1. Si4O5N2 on Si(001), Si dangling bond (backed by three Si, a centre of the Pb family) with added F near the interface, 0.9 Å into the Si from interface 1: HSE06 (remark: one site in one model) total spin magnetic moment (q = 0) 0.00 μB, F–Si bond length, the shortest bond of the F atom, in charge state 0 1.641 Å, q<sub>IAO</sub>(F), charge state 0 -0.56 e
2. Ni_i (within the layer) in free-standing single-layer GaSe: HSE06 (remark: such sites, shapes and spins missed their lab check) net magnetic moment from spin at q = +1 1 μB, shortest Ni–Se bond length, charge state +1 2.49 Å, Q<sub>B</sub>(Ni) at q = +1 0.05 e, net magnetic moment from spin at q = 0 0.0 μB, shortest Ni–Se bond length, charge state 0 2.42 Å, Q<sub>B</sub>(Ni) at q = 0 -0.19 e
3. oxygen-vacancy–nitrogen complex near the interface of an amorphous Al<sub>2</sub>O<sub>3</sub> film on amorphous InGa<sub>3</sub>Zn<sub>2</sub>O<sub>8</sub>, 0.3 Å into the amorphous InGa3Zn2O8 from interface 1: HSE06 (remark: one site in one model) total spin magnetic moment (q = +1) 0.00 μB, N–O bond length, the shortest bond of the N atom, in charge state +1 1.537 Å, q<sub>IAO</sub>(N), charge state +1 -0.75 e
4. an O vacancy with added H near the interface of amorphous Al2O3 on amorphous In3GaZn2O8, 1.3 Å into the amorphous In3GaZn2O8 from interface 1: HSE06 (remark: one site in one model; the passivant doesn't stay bonded at the defect) total spin magnetic moment (q = +1) 0.00 μB, H–O bond length, the shortest bond of the H atom, in charge state +1 0.996 Å, q<sub>IAO</sub>(H), charge state +1 0.37 e
5. interstitial H near the interface of SiO2 on Si(111), 5.3 Å into the amorphous SiO2 from interface 2, bonded to 1 O at charge +1, bonded to 1 Si at charge -1: HSE06 (remark: one site in one model) total spin magnetic moment (q = 0) 1 μB, q<sub>IAO</sub>(H), charge state 0 0.01 e, Hirshfeld spin population of the most spin-polarized atom, H, charge state 0 0.78 μB
6. Hf on Mo's site in free-standing monolayer 2H-MoTe2: HSE06 (remark: the spin is unsure; such sites, shapes and spins missed their lab check) net magnetic moment from spin at q = +1 3 μB, net magnetic moment from spin at q = 0 2 μB
7. oxygen-vacancy–sulfur complex near the interface of an amorphous HfO<sub>2</sub> film on amorphous InGaZnO<sub>4</sub>, 0.8 Å into the amorphous InGaZnO4 from interface 1: HSE06 (remark: one site in one model; the passivant doesn't stay bonded at the defect) total spin magnetic moment (q = +4) 0.00 μB, S–O bond length, the shortest bond of the S atom, in charge state +4 1.595 Å, q<sub>IAO</sub>(S), charge state +4 0.77 e
8. interstitial H near the interface of monoclinic HfO2(001) on amorphous SiO2, 1.5 Å into the amorphous SiO2 from interface 1, bonded to 1 O at charge +1, bonded to 1 Si at charge -1: HSE06 (remark: one site in one model) total spin magnetic moment (q = -1) 0.00 μB, H–Si bond length, the shortest bond of the H atom, in charge state -1 1.463 Å, q<sub>IAO</sub>(H), charge state -1 -0.20 e